Computed values

* BaLu₂O₄ (Pnma): DFT (r2SCAN) V/N 14.8 Å³/atom
* ZnTaWN3 (P63mc): r2SCAN+rVV10 V/N 10.2 Å³/atom